Computed values

Zn$_2$SnO$_4$ (P$_{4122}$) with 6.25% of the Zn sites occupied by Sb (1.5×10²¹ cm⁻³), neutral dopant in a periodic supercell, site coordinated by 4 O, undoped r2SCAN lattice parameters, site symmetry 2, without SOC | TASK on r²SCAN geometries (remark: not checked against measurements) | calculated mean energy of the Sb s level in the gap (above the valence band edge): 1.10 eV | calculated bottom of the Sb s level in the gap (above the valence band edge): 0.89 eV | calculated top of the Sb s level in the gap (above the valence band edge): 1.18 eV | filling of the Sb s level in the gap: 100 % | share on Sb of the Sb s level in the gap: 28 %